Calculated properties

With GGA-PBEsol, we obtain for NaPSe2 [R-3m] (remark: doubtful; without LO-TO splitting) a maximum zone-center phonon frequency (no LO-TO splitting) of 323 cm-1.
Calculations on cubic LiRh2Si [Fm-3m, #225] with HSE (remark: without LO-TO splitting) yield a maximum zone-center phonon frequency (no LO-TO splitting) of 508 cm-1.
With r²SCAN, we obtain for tetragonal In2S2Te [I4_1md, #109] (remark: without LO-TO splitting) a maximum zone-center phonon frequency (no LO-TO splitting) of 343 cm-1.
With HSE, we obtain for monoclinic Ag2CdSiSe3Te [Cm, #8] (+3% equibiaxial strain in (100)) (remark: without LO-TO splitting) a maximum zone-center phonon frequency (no LO-TO splitting) of 393 cm-1.